Simulation summary

Compound & Case & Theory & Remark & Reaction energy (from the separated reactants to the separated products) [eV] \\
\hline
amorphous HfO2 with 6.7 OH per nm² & reaction O-H* + Hf(NMe2)4 → O-Hf(NMe2)3* + HNMe2 (Hf(NMe2)4 = tetrakis(dimethylamido)hafnium) at a full inhibitor layer of benzoic acid (bound by PhCOOH + OH* → C7H5O2* + H2O; 5.0 per nm²), less one molecule per cell,, 1.19 nm² cell & r2SCAN+rVV10 & not checked against measurements; a surface atom is drawn up, over an unknown barrier; includes a rearrangement of the surface; one patch of a glass that a learned potential made; other bonds change too; the inhibitors move aside, over an unknown barrier & 0.60 \\